DFT results

Zr-Fe-Pd compound ZrFePd2 in I4/mmm, tetragonal / HSEsol / stiffness matrix element C13 136.1 GPa / stiffness matrix element C33 275.8 GPa / stiffness matrix element C44 85.25 GPa / largest single-site spin moment (m_max) 3.335 μB / ν_H 0.327 / v_L (polycrystal) 5.121 km s⁻¹
Nd-Y-In-Al compound NdYIn2Al4 in P4/mmm, tetragonal / r2SCAN meta-GGA / stiffness matrix element C13 30.45 GPa / stiffness matrix element C33 139.4 GPa / stiffness matrix element C44 57.50 GPa / largest single-site spin moment (m_max) 3.130 μB / ν_H 0.176 / v_L (polycrystal) 5.101 km s⁻¹
barium calcium selenide Ba2CaSe3 in P-3m1, trigonal / r2SCAN meta-GGA / stiffness matrix element C13 29.90 GPa / stiffness matrix element C33 70.72 GPa / stiffness matrix element C44 32.88 GPa / ν_H 0.252 / v_L (polycrystal) 4.052 km s⁻¹ / transverse elastic wave velocity in the polycrystal 2.332 km s⁻¹
NaIn3As2S2 in P-4m2 / DFT (PBEsol) / stiffness matrix element C13 34.07 GPa / stiffness matrix element C33 58.28 GPa / stiffness matrix element C44 13.92 GPa / ν_H 0.343 / v_L (polycrystal) 3.836 km s⁻¹ / transverse elastic wave velocity in the polycrystal 1.875 km s⁻¹